First-principles data

crystal  space group  case  method  r2SCAN BTE lattice thermal conductivity along c at 300 K [W/(m K)]
zinc-blende BePo  -  temperature: 300  r2SCAN  49.21
trigonal ordered Ga$_{0.5}$Al$_{0.5}$Ge$_{0.5}$Si$_{0.5}$As  P3m1  temperature: 300  r2SCAN  37.49
triclinic K$_4$S$_2$SeZn  P$\bar{1}$  temperature: 300  r2SCAN  0.53
orthorhombic Ge$_2$IrPtTaTi  Pmm2  temperature: 300  r2SCAN  20.08
CsTe2O6  R-3m  temperature: 300  r2SCAN  2.52
tetragonal InSe$_2$Tl  -  temperature: 300  r2SCAN+rVV10  1.49
MgZn2As2  P-3m1  temperature: 300  r2SCAN  1.84
rhombohedral As$_6$PdSi$_{12}$  R$\bar{3}$  temperature: 300  r2SCAN  0.38
orthorhombic NiPtS$_2$  Pmna  temperature: 300  r2SCAN  40.28
CsBi  P212121  temperature: 300  r2SCAN+rVV10  0.20
rhombohedral AlAsBePo  R3m  temperature: 300  r2SCAN+rVV10  35.28
orthorhombic sodium aluminum antimonide (NaAlSb4)  Pnma, No. 62  temperature: 300  r2SCAN+rVV10  0.47